Calculated properties

According to r²SCAN, diffusion of interstitial germanium in 3C-SiC (F4̄3m) (path: the lowest for long-range travel, charge +4) (remark: not checked against measurements) has a lowest eigenvalue of the saddle-point elastic dipole tensor relative to the orientation-averaged ground state (positive for lattice expansion) of -3.9 eV, a middle principal value of the elastic dipole difference between the transition state and the orientational average of the ground state, positive for expansion of 6.3 eV and a ΔP_max, largest principal elastic dipole of the transition state after subtracting the orientation-averaged ground-state dipole (positive for dilatation of the crystal) of 12.7 eV.